Calculated properties

PBEsol run on Ba2SrIn3Si3H3 [R3] finished: volume = 21.8 Å³/atom
r2SCAN run on monoclinic MnAu₃Al [P2₁/m] finished: volume = 16.4 Å³/atom
MACE-MPA-0 (machine-learned potential) run on rhombohedral Ag₃AuS₂ [R32] finished: arithmetic mean of the Voigt and Reuss shear moduli = 2.64 GPa, Young's modulus (Voigt–Reuss–Hill average) = 7.73 GPa, c11 = 46.97 GPa, c12 = 35.76 GPa, c13 = 30.32 GPa, c33 = 32.43 GPa
PET-OMat-S (machine-learned potential) run on tetragonal ordered Mg₀.₂₅Hg₀.₇₅Te [P4̄m2] finished: volume = 36.3 Å³/atom
PBE0 run on rhombohedral ordered AlP₀.₅As₀.₅ [R3̄m] finished: volume = 22.3 Å³/atom
HSE06 run on tetragonal FrK₂NbO₄ [I4̄2m] finished: electron band mass = 0.51 m_e
SevenNet-0 (machine-learned potential) run on AgZn2GaO4 [I-42m], at 16 GPa finished: volume = 11.4 Å³/atom
MVS run on rhombohedral SrCaS₂O₈ [R3̄], -1.6% axial strain in the [0001] direction finished: electron band mass = 0.49 m_e
HSE06 run on monoclinic In₂GaAs₃ [C2/m], +2% (001) biaxial strain finished: D(E) averaged from about 0.4 eV below to about 0.4 eV above E_F = 0.265 states/eV per atom
HSE06 run on monoclinic Au₈Zn₂Al [C2/m], -2% (100) biaxial strain finished: D(E) averaged from about 0.4 eV below to about 0.4 eV above E_F = 0.235 states/eV per atom
SCAN run on orthorhombic CaN₆ [Fddd], -1.2% (100) biaxial strain (remark: doubtful) finished: orientationally averaged effective hole mass (harmonic average) = 4.050 m_e
r2SCAN run on rhombohedral AuCuO₂ [R3̄m], lattice parameters set to YCuO₂ values finished: calculated energy gap = 0.00 eV
PBEsol run on rhombohedral Ca₂Ni₃As [R3̄m] finished: volume = 15.5 Å³/atom
rev-vdW-DF2 run on Mo2ReS4Se2 [Cm], +1.5% biaxial strain in the (001) plane finished: E_strain = 2.092 meV atom⁻¹, half-trace of the in-plane stress tensor (compression negative) = 1.213 GPa
MEAM (force field) run on cubic MoPt₃ [Pm3̄m], -0.75% (001) biaxial strain finished: volume = 14.8 Å³/atom
HISS run on monoclinic C₁₀F₈ [P2₁/c], +1.6% axial strain in the [010] direction (remark: doubtful: the k-points may have missed a band edge, or a crossing of bands) finished: electron band mass = 7.42 m_e